r²SCAN gives ScInO3 (Pm-3m) a calculated band gap of 0.0 eV.